With r2SCAN, we obtain for a single oxygen vacancy with an added NH unit near the amorphous HfO2/amorphous In2O3 heterointerface (distance from interface 1 into the amorphous HfO2: 0.0 Å) (remark: one site in one model; one charge is only metastable; the glass itself may hold the carrier; the passivant doesn't stay bonded at the defect; includes a wider rearrangement of the stack; its depth differs with its charge; the same calculation in HSE06 missed its lab check) a (+3/+2) charge transition level above the a-In2O3 VBM of 1.38 eV.